2H-phase MoSe2 (P63/mmc) with 1.56% Br-for-Se substitution (dopant concentration 5.0×10²⁰ cm⁻³), layered bulk, neutral dopants in a periodic supercell, undoped r2SCAN+rVV10 lattice parameters, without SOC; LAK on r²SCAN+rVV10 geometries (remark: not checked against measurements); spectral weight of the unfolded band at the Fermi surface: 58 %; projection of the band onto Br atoms at the Fermi surface: 3.2 %; pre-doping band weight on the replaced atom at EF: 0.3 %
Si (Fd-3m) with Tl on 3.12% of the Si sites (1.5×10²¹ cm⁻³), periodic array of neutral dopants, at the undoped r2SCAN lattice, no spin-orbit coupling; DFT (r2SCAN) (remark: not checked against measurements); spectral weight of the unfolded band at the Fermi surface: 59 %; projection of the band onto Tl atoms at the Fermi surface: 14 %; pre-doping band weight on the replaced atom at EF: 3.1 %